Simulation summary

| Crystal | Symmetry | Case | Functional | Result | observed |
|---|---|---|---|---|---|
| LuZr3Ni2 | Cmmm | - | r2SCAN | density 8.23 g/cm³; energy above competing phases 66 meV/atom; cohesive energy 5.38 eV/atom; states at Fermi level 0.91 per eV per atom | - |
| Au3TaTe4 | P-43m | temperature: 300, mass of: Au, mass: 107.9 | Boltzmann equation in r2SCAN, with Au's mass set to 107.9 | share of the lattice thermal conductivity that is tunnelling between modes at 300 K by the Boltzmann equation in r2SCAN, with one element's mass changed 3 %; share of the heat-carrying phonons' scattering that is by four-phonon collisions at 300 K by the Boltzmann equation in r2SCAN, with one element's mass changed 17 %; free path beyond which half of the heat is carried at 300 K by the Boltzmann equation in r2SCAN, with one element's mass changed 72.1 nm | - |
| Li8Sb3 | Immm | - | a learned potential, harmonic, on a structure that the potential relaxed and DFT didn't | lowest optical phonon at Γ (negative if imaginary) by a learned potential 68 cm⁻¹; highest phonon at Γ without the LO shift by a learned potential 385 cm⁻¹; lowest phonon among the waves that double the cell (negative if imaginary) by a learned potential 42 cm⁻¹; most imaginary phonon (negative, or 0 if there is none) by a learned potential 0 cm⁻¹; top of the phonon spectrum by a learned potential 396 cm⁻¹; mean phonon frequency by a learned potential 229 cm⁻¹ | - |
| CaAu3P2 | P63/mmc | - | PBEsol | density 9.08 g/cm³; states at Fermi level 0.20 per eV per atom | - |
| lead bromochloride | P4/nmm | - | r2SCAN | density 6.34 g/cm³; energy above competing phases 42 meV/atom | - |
| LiBeN | Pnma | - | r2SCAN+rVV10 | formation energy -0.96 eV/atom | - |
| MgZr2N3 | C2/c | - | r2SCAN | formation energy -1.72 eV/atom | - |
| RbCu4S3 | P4/mmm | - | r2SCAN | phonon-limited resistivity at 300 K along the best direction 61.24 μΩ cm | - |
| CsAlGeTe3 | Cmcm | - | r2SCAN+rVV10 | calculated band gap 0.58 eV | - |
| Na2Ti2As2H | I4/mmm | element: H | PBEsol, harmonic | lowest optical phonon at Γ (negative if imaginary) by PBEsol 124 cm⁻¹; highest phonon at Γ without the LO shift by PBEsol 1174 cm⁻¹; lowest phonon among the waves that double the cell (negative if imaginary) by PBEsol 39 cm⁻¹; most imaginary phonon (negative, or 0 if there is none) by PBEsol 0 cm⁻¹; top of the phonon spectrum by PBEsol 1247 cm⁻¹; mean phonon frequency by PBEsol 295 cm⁻¹ | - |
| ReAlSi | P4/nmm | - | r2SCAN+rVV10 | density 9.95 g/cm³; energy above competing phases -129 meV/atom; cohesive energy 5.98 eV/atom | - |
| Sr2Cu2Ga | Immm | - | r2SCAN | net magnetic moment 0.00 μB/atom | - |
| bromine azide | Pmc21 | - | r2SCAN+D4 | density 2.00 g/cm³; energy above competing phases 852 meV/atom | - |
| Lu2Te | R-3m | - | r2SCAN+rVV10 | share of sunlight that a flat surface absorbs 52 %; plasmonic quality −ε1/ε2 at 633 nm 0.06; reflectance at 633 nm 45 %; transmittance of daylight through a film 10 nm thick 44 %; contrast of the reflectance between polarisations at 633 nm 4 points | - |
| PrB2C2 | I4/mcm | - | PBEsol, fully quasi-harmonic | mean linear thermal expansion at 300 K in the full quasi-harmonic approximation by PBEsol 5.7 10⁻⁶/K | - |
| calcium diazenide | I4/mmm | - | PBEsol | calculated band gap 0.00 eV | - |
| CuAuCl4 | C2/c | - | r2SCAN+D4 | volume 21.2 Å³/atom | - |
| KLuO2 | R-3m | - | r2SCAN | static dielectric constant 13.4 | - |
| yttrium oxybromide | P4/nmm | - | r2SCAN+D4 | density 4.99 g/cm³; energy above competing phases -98 meV/atom | - |
| Pa2O3N | P-4m2 | - | r2SCAN | density 10.89 g/cm³; energy above competing phases -20 meV/atom; cohesive energy 7.79 eV/atom; states at Fermi level 0.36 per eV per atom | - |
| CaCu4Ga | P-6m2 | - | PBE | lowest plasma frequency of any direction 5.37 eV; highest plasma frequency of any direction 7.55 eV; root-mean-square Fermi velocity 7.98 10⁵ m/s; resistivity times mean free path 10.9 10⁻¹⁶ Ω m²; resistivity times mean free path, along the best axis 7.7 10⁻¹⁶ Ω m²; resistivity times mean free path, along the worst axis 13.7 10⁻¹⁶ Ω m² | - |
| alpha-molybdenum diboride | P6/mmm | - | r2SCAN | density 7.45 g/cm³; energy above competing phases 178 meV/atom; cohesive energy 6.28 eV/atom; states at Fermi level 0.49 per eV per atom | density 7.9 g/cm³ (C32), cohesive energy 6.55 eV per atom (hexagonal, atomization energy from thermochemical data at 298 K) |
| ScTiNi2Si2 | P21/m | - | r2SCAN | density 5.33 g/cm³; energy above competing phases 39 meV/atom; cohesive energy 5.41 eV/atom; states at Fermi level 0.78 per eV per atom | - |
| HgZn2S3 | Imm2 | - | HSE06 | calculated least direct gap 2.07 eV | - |
| alpha-tantalum hemicarbide | P-3m1 | - | linear response in PBEsol | electron-phonon coupling λ 0.18 | - |
| NdRu2Rh2B4 | P-4 | - | PBEsol | volume 12.3 Å³/atom | - |
| Ca3SiH2 | Cmcm | - | HSE06 | net magnetic moment 0.00 μB/atom | - |
| ThMg2 | P63/mmc | - | r2SCAN | formation energy 0.00 eV/atom | ThMg2 (phase not stated): formation enthalpy -7.5 kcal/mol, or -0.108 eV/atom (298 K) |
| Rb2Ni3S4 | Fmmm | - | r2SCAN | electronic permittivity 6.18; lowest optical vibration 68 cm⁻¹; highest vibration at Γ, with the longitudinal shift 376 cm⁻¹; largest principal refractive index 2.69; mean Born charge of Ni 0.08 e | - |
| CsNbO2F2 | Amm2 | - | r2SCAN+rVV10 | density 4.83 g/cm³; energy above competing phases -4 meV/atom; cohesive energy 5.66 eV/atom | - |
| SrAg5 | P6/mmm | - | r2SCAN | net magnetic moment 0.00 μB/atom | - |
| KSrAs | Pnma | - | r2SCAN+rVV10 with independent particles and r2SCAN+rVV10's gap | electronic permittivity by independent particles 6.24; spread of the onset of absorption between polarisations 0.42 eV | - |